compound	case	theory	remark	isotropic ¹⁷⁷Hf hyperfine coupling a [MHz]	axial ¹⁷⁷Hf hyperfine coupling b (A∥ = a + 2b) [MHz]
monoclinic hafnium oxide	Y_Hf-Zr_Hf, charge 0, spin 1/2, about C1 symmetry, nucleus: Hf with 7 O at 2.04 to 2.21 Å, 2.14 Å from the atom with the most spin	r²SCAN on HSE06 geometries	the isotropic part lacks core polarization	-16.7	-0.65